According to PBEsol ΔSCF on r²SCAN+rVV10 geometries, a surface Ru atom (bonded to H and 9 Ru, and to C of the adsorbate; level with the adsorbate-free surface's top heavy atom; one of 2 alike) beside intact adsorbed NiCp2 on adsorbate-free Ru(0001) (coverage 0.99 per nm²) (remark: its lab check passed, but had no case like this; partly dissociated, with a bond stretched by over 18%) has a Ru 3d5/2 core-level binding energy relative to EF (calibrated against one experimental peak) of 279.74 eV and a Ru 3d5/2 binding energy shift relative to the substrate peak of -0.25 eV.
According to rev-vdW-DF2, the reaction Ti(N(CH3)2)2Cl2* → Ti(CH3NCH2)(N(CH3)2)Cl2* + H* on Si-terminated C54-TiSi2(111) precovered with 7.3 CH3 per nm² (1.36 nm² cell) (remark: this method missed its lab check on clean surfaces' barriers; the layer has a lower arrangement that the search missed; the surface itself rearranges; counts from the reactant's rearranged layer; may include a further rebuilding of the surface; it binds differently on the clean surface) has an ETS(covered) − ETS(clean), both relative to the gas phase of 1.61 eV.
At the RPBE level, Nb_2 on W(110)-(2×1)-O (0.5 ML, threefold hollow sites) (lowest form found, including any reaction with the surface) (remark: the same calculation in r2SCAN+rVV10 missed its lab check; it reacts with the surface, and a lower structure may well be missing) shows an energy released per atom when isolated adatoms aggregate into the cluster (positive if exothermic) of 1.01 eV, an E_form per atom (vs. bulk metal) of -0.13 eV and an average energy per atom needed to remove all atoms of the cluster from the surface to vacuum as free atoms of 6.51 eV.
According to rev-vdW-DF2, the band of the C-C stretch of CH3 bonded to C (mixed with the N-C stretch of CH2 bonded to C and N; the lower in wavenumber of 2 such; one mode per cell) at the reacting site before the step (O)2Hf(NEtMe)2* + H2O → (O)2Hf(NEtMe)(OH)* + HNEtMe (earlier: Hf(NEtMe)4 binds at O-H and loses NEtMe as HNEtMe, then the grafted group loses NEtMe as HNEtMe to another O-H) on amorphous SiO2 slab bearing 4.1 OH per square nanometer of surface (1.5 nm² cell) (remark: such values missed their lab check in r2SCAN+rVV10; one small patch, and a learned potential made the glass) has a harmonic vibrational frequency of 872 cm⁻¹.
At the ωB97X-D3(BJ) level, the gas-phase silylation reaction MoBr4 + SiHCl3 → Mo(SiCl3)Br3 + HBr shows a reaction entropy change ΔS at 298 K and a pressure of 1 bar of -16.1 J/(mol K) and a ΔZPVE from reactants to products of -6.8 kJ/mol.
According to RPBE//r²SCAN+rVV10, the reaction Pb* + CO(g) → Pb(CO)* at a top Pb atom (originally bonded to 7 F) on β-PbF2(111) slab (1.35 nm² cell) (remark: not checked against measurements; a state may be metastable) has a reaction energy of the ligand's uptake of 2.61 eV.
According to HSE06 ΔSCF on r²SCAN geometries, a metal with a share of the trapped electrons at interstitial H (charge -1; with two electrons trapped on metals) in low-density amorphous InGaZnO4 (5.24 g/cm³) (remark: not checked against measurements; a learned potential made the glass; without the cell's charged background, about 0.2 eV higher per unit of positive charge; some sites may ionize in a larger cell; some sites aren't minima in HSE06; most sites include a lasting rearrangement of the glass; most sites are probably less stable than at charge +1) has an In 3d XPS binding-energy shift from the element's average in the defect-free film (mean over 37 In-occupied sites) of -0.44 eV, an In 3d CLS (min. of 37 In sites, site BE minus average In BE in the defect-free film) of -1.51 eV, an In 3d core-level binding energy shift relative to the In average in the defect-free film (maximum over 37 sites where the atom is In) of 0.48 eV and an In 3d BE shift vs. the defect-free film's In mean (average of the 14 sites with 4 O as bonded neighbors) of -0.46 eV.
At the RPBE//rev-vdW-DF2 level, IrCp(CO)2 adsorbed on Ir(111) precovered with 1.2 (Cp) per nm² (1.61 nm² cell) (remark: the same calculation in rev-vdW-DF2 missed its lab check on clean surfaces; an adsorbate's ring lies on the surface, and has nearly left its metal) shows an adsorption energy E_ads (negative = bound) of -1.08 eV and a change in E_ads with respect to the pristine surface (positive = less strongly bound) of 0.28 eV.
At the HSE06 level, a dangling bond on nitrogen bridging two silicon atoms, with fluorine introduced, near the interface of a Si3N4 film on (001)-oriented Si (0.4 Å into the amorphous Si3N4 from interface 1) (remark: one site in one model; the defect moves or rebonds away from this site; the site was built around H, so may be tight; a lower structure may be missing; its depth differs with its charge; not checked against measurements) shows a ΔE_pass (molecular F2 reference, EF at Si midgap, negative if exothermic) of 0.15 eV and a defect passivation energy with HF as the reactant and 1/2 H2 as the byproduct (Fermi energy at the center of the silicon bandgap, negative if exothermic) of 3.05 eV.
At the r2SCAN level, an O atom (bonded to 3 In; 3.70 Å from the defect) at interstitial H (charge -1; as a hydroxyl; nearest metals In at 2.4 Å, In at 2.5 Å, Zn at 2.6 Å, Zn at 2.8 Å and In at 3.0 Å) in indium zinc oxide (amorphous, 1 In per 3 Zn) (remark: not checked against measurements; a learned potential made the glass; it may ionize in a larger cell; metals trap two of the electrons, and in HSE06 such forms are almost never as stable as charge +1; without the cell's charged background, about 0.2 eV higher per unit of positive charge; with the core hole its sign may differ) shows an initial-state O 1s core-level shift (CLS) from the mean O binding energy in the defect-free film of -0.74 eV and a defect-induced initial-state shift in the O 1s binding energy of the same atom of 0.06 eV.
At the PBEsol level, tetragonal (P42/nmc) Hf0.5Zr0.5O2 with C on 1.56% of the anion sites and compensating vacancies on 1.56% of the O sites (stress-free, one quasi-random Hf16Zr16CO62 cell) (remark: the same calculation in r2SCAN+rVV10 missed its lab check; the cell is held, and may deform if free) shows a ⟨ε^S⟩, static relative permittivity of 52.4, a lowest eigenvalue of the clamped static dielectric tensor of 21.0, an intermediate principal clamped static permittivity ε^S of 55.8 and a highest principal static k value at fixed strain of 80.5.
At the rev-vdW-DF2 level, the band of the bend of OH bonded to Hf and two La (the highest in wavenumber of 4 such; one mode per cell) at the reacting site before the step O-HfCl3* + H2O → O-HfCl2(OH)* + HCl (earlier: HfCl4 binds at O-H and loses Cl as HCl) on hydroxylated hexagonal La2O3(0001), with 10.0 OH per nm² (1.2 nm² cell) (remark: such values missed their lab check in r2SCAN+rVV10; one of several forms of this termination) shows a harmonic vibrational frequency of 824 cm⁻¹.
At the RPBE on r²SCAN+rVV10 geometries level, single Sc atom on freestanding InSe monolayer with one Se vacancy in the top Se layer (remark: the same calculation in r2SCAN+rVV10 missed its lab check; a lower state that displaces an atom of the sheet isn't counted) shows an E_bind at the most favourable binding site, free-atom reference, positive when bound of 3.00 eV and an energy of the lowest-energy site referenced to the adatom on the pristine sheet of -0.26 eV.
According to PBEsol on rescaled r²SCAN geometries, a free-standing 1.17 nm thick (10-10) film of Pt2Al3 (space group P-3m1) (10 atomic layers, both faces Al-terminated, 300 K, current along [1-210]) (remark: not checked against measurements) has a ballistic conductance per unit width for a Fermi level shift of -0.2 eV of 5.99 G₀/nm, a ballistic conductance per unit width for a Fermi level shift of -0.1 eV of 5.66 G₀/nm, a ballistic conductance per unit width for a Fermi level shift of +0.1 eV of 4.96 G₀/nm and a ballistic conductance per unit width for a Fermi level shift of +0.2 eV of 5.64 G₀/nm.
At the harmonic transition-state theory on r²SCAN+rVV10//rev-vdW-DF2 level, the reaction Al(Me-amd)(CH3)* → Al(CH3)* + Me-amd* on Co(0001) (Me-amd: N,N'-dimethylacetamidinate) (remark: the same calculation in rev-vdW-DF2 missed its lab check on barriers) shows a log₁₀ of the forward rate constant kf (s⁻¹) at 200 °C of 6.9, a log₁₀ of the forward rate constant kf (s⁻¹) at 300 °C of 7.8, a log₁₀ of the forward rate constant kf (s⁻¹) at 400 °C of 8.4 and a log10(k_rev/s⁻¹) at 300 °C, per site at unit coverages of 9.0.
According to r²SCAN on HSE06 geometries, a defect pair of a La substitutional on Hf and a Ta substitutional on Hf in o-hafnium oxide (space group Pca21) (charge -1, spin 1/2, about C1 symmetry, nucleus: O with 1 Ta at 2.13 Å and 3 Hf at 2.14 to 2.23 Å, 2.13 Å from the atom with the most spin) (remark: the electron may be partly the host's own; in a test radical the isotropic part was over 25% off the all-electron value) has a ¹⁷O Fermi contact term of -4.56 MHz and a ¹⁷O dipolar hyperfine coupling T (A∥ = a_iso + 2T) of -3.76 MHz.